| Crystal | Space group | Case | Theory | Result |
|---|---|---|---|---|
| tetragonal PdV2 | #129 | - | r2SCAN | mean absorption of a small sphere in water from 700 to 1350 nm 3.4 μm² per μm³; mean absorption of a small sphere in water from 400 to 700 nm 10.6 μm² per μm³ |
| Pd4PtHgSe | P4/mmm | - | r2SCAN | mean absorption of a small sphere in water from 700 to 1350 nm 3.7 μm² per μm³; mean absorption of a small sphere in water from 400 to 700 nm 17.9 μm² per μm³ |
| cubic AuPdNb6 | #200 | - | r2SCAN+rVV10 | mean absorption of a small sphere in water from 700 to 1350 nm 3.0 μm² per μm³; mean absorption of a small sphere in water from 400 to 700 nm 10.0 μm² per μm³ |
| cubic CdY3C | #221 | - | r2SCAN+rVV10 | mean absorption of a small sphere in water from 700 to 1350 nm 6.8 μm² per μm³; mean absorption of a small sphere in water from 400 to 700 nm 12.8 μm² per μm³ |
| AuSb4 | R-3m | - | r2SCAN | mean absorption of a small sphere in water from 700 to 1350 nm 2.2 μm² per μm³; mean absorption of a small sphere in water from 400 to 700 nm 8.5 μm² per μm³ |
| AuSb8Te | R-3m | - | r2SCAN | mean absorption of a small sphere in water from 700 to 1350 nm 1.1 μm² per μm³; mean absorption of a small sphere in water from 400 to 700 nm 4.2 μm² per μm³ |
| Heusler LuPd2In | Fm-3m | - | r2SCAN | mean absorption of a small sphere in water from 700 to 1350 nm 3.7 μm² per μm³; mean absorption of a small sphere in water from 400 to 700 nm 34.8 μm² per μm³ |
| orthorhombic Ga4NiLu | #63 | - | r2SCAN | mean absorption of a small sphere in water from 700 to 1350 nm 3.9 μm² per μm³; mean absorption of a small sphere in water from 400 to 700 nm 11.3 μm² per μm³ |
| tetragonal RhMg2Sr2 | #129 | - | r2SCAN | mean absorption of a small sphere in water from 700 to 1350 nm 7.7 μm² per μm³; mean absorption of a small sphere in water from 400 to 700 nm 48.5 μm² per μm³ |
| MgPtGa | F-43m | wavelength: 633, thickness: 10 | PBEsol | mean absorption of a small sphere in water from 700 to 1350 nm 2.7 μm² per μm³; mean ε2 of the transitions between bands from 800 to 2500 nm 27.3 |
| trigonal Y2Se | #164 | - | r2SCAN | mean absorption of a small sphere in water from 700 to 1350 nm 8.7 μm² per μm³; mean absorption of a small sphere in water from 400 to 700 nm 20.2 μm² per μm³ |
| orthorhombic Sn6NiLu2 | #65 | - | r2SCAN | mean absorption of a small sphere in water from 700 to 1350 nm 4.0 μm² per μm³; mean absorption of a small sphere in water from 400 to 700 nm 12.9 μm² per μm³ |
| hexagonal Ni3Sc2Si | #194 | - | r2SCAN | mean absorption of a small sphere in water from 700 to 1350 nm 4.5 μm² per μm³; mean absorption of a small sphere in water from 400 to 700 nm 15.8 μm² per μm³ |
| rhombohedral Sn2Sb3Te2 | #166 | - | r2SCAN | mean absorption of a small sphere in water from 700 to 1350 nm 2.6 μm² per μm³; mean absorption of a small sphere in water from 400 to 700 nm 9.4 μm² per μm³ |
| tetragonal ordered Ba0.5Sr0.5NbO3 | #123 | - | r2SCAN | mean absorption of a small sphere in water from 700 to 1350 nm 52.9 μm² per μm³; mean absorption of a small sphere in water from 400 to 700 nm 11.0 μm² per μm³ |
| tetragonal PdZr2 | #140 | wavelength: 633, thickness: 10 | PBEsol | mean absorption of a small sphere in water from 700 to 1350 nm 3.7 μm² per μm³; mean ε2 of the transitions between bands from 800 to 2500 nm 62.9 |
| orthorhombic In3Y7C2 | #65 | - | r2SCAN | mean absorption of a small sphere in water from 700 to 1350 nm 4.1 μm² per μm³; mean absorption of a small sphere in water from 400 to 700 nm 13.7 μm² per μm³ |
| tetragonal Ni2SrGe2 | #139 | - | r2SCAN | mean absorption of a small sphere in water from 700 to 1350 nm 10.8 μm² per μm³; mean absorption of a small sphere in water from 400 to 700 nm 21.8 μm² per μm³ |
| tetragonal Al2Pt2Ba | #139 | - | r2SCAN | mean absorption of a small sphere in water from 700 to 1350 nm 3.9 μm² per μm³; mean absorption of a small sphere in water from 400 to 700 nm 30.1 μm² per μm³ |
| Sr3PdGa5 | P-62m | wavelength: 633, thickness: 10 | PBEsol | mean absorption of a small sphere in water from 700 to 1350 nm 7.8 μm² per μm³; mean ε2 of the transitions between bands from 800 to 2500 nm 27.5 |
| ZrTe3 | P21/m | - | r2SCAN+rVV10 | mean absorption of a small sphere in water from 700 to 1350 nm 4.8 μm² per μm³; mean absorption of a small sphere in water from 400 to 700 nm 11.0 μm² per μm³ |
| cubic InCu4Mg | #216 | - | r2SCAN | mean absorption of a small sphere in water from 700 to 1350 nm 6.2 μm² per μm³; mean absorption of a small sphere in water from 400 to 700 nm 14.1 μm² per μm³ |
| SrRu2Ge2 | I4/mmm | - | r2SCAN | mean absorption of a small sphere in water from 700 to 1350 nm 8.0 μm² per μm³; mean absorption of a small sphere in water from 400 to 700 nm 15.6 μm² per μm³ |
| orthorhombic HgPd2Ca2 | #71 | - | r2SCAN | mean absorption of a small sphere in water from 700 to 1350 nm 8.8 μm² per μm³; mean absorption of a small sphere in water from 400 to 700 nm 27.6 μm² per μm³ |